DFT results

| Compound | Space group | System | Functional | Remark | Result |
|---|---|---|---|---|---|
| TiH2 | - | thin film exposing the (101) face, thickness ~8 Å, Cl replacing the outermost H atoms | PBEsol | - | density of states N(E) averaged over approximately EF ± 0.2 eV 0.409 states/eV per atom |
| ordered Ge0.5Si0.5O2 | P2/c, no. 13 | (001) surface plane, film thickness 9.3 Å | PBEsol | doubtful: it includes the strain energy of another functional's geometry | surface energy σ 1.63 J/m² |
| TlInS2 | I222, no. 23 | - | vdW-DF | - | highest zone-center phonon frequency of the computed cell 286.1 cm⁻¹ |
| InBP2 | P3m1 | (11-20) surface, 3.7 Å film | PBE+D3(BJ) | - | conduction band minimum below the vacuum level 4.35 eV |